## Ta6Mo [C2/m]
PET-OMat-S (machine-learned potential) results
atomic volume: 18 Å³/atom